First-principles data

Q: What does vdW-DF3-opt1 give for substitutional Rh on the Hf site (RhHf) in 1T-HfS2 (on 1 of 9 sublattice sites)?
A: The substitution energy is 4.47 eV.